Computed values

- Ru2CoNiSi8 (space group R3m): PBEsol density of states within about 0.4 eV of the Fermi level 0.361 states/eV per atom